crystal; symmetry; functional; per-atom electron population of the occupied Ge(4p) states; per-atom electron population of the occupied S(3p) states; S 3p-band center vs. VBM (occupied states) [eV]
Ag2MnGeS4; I-42m, no. 121; r2SCAN; 2.1; 4.8; -3.22